Simulation summary

At the HSEsol level, WV3SeTe7 in Cm shows a largest local magnetic moment (spin contribution) of 1.438 μB.
At the PBEsol level, Re at the Lu position in M-type LuTaO4 (25% Re) (remark: doubtful: the result may have an error that comes from the set-up or the analysis) shows a largest local magnetic moment (spin contribution) of 1.145 μB.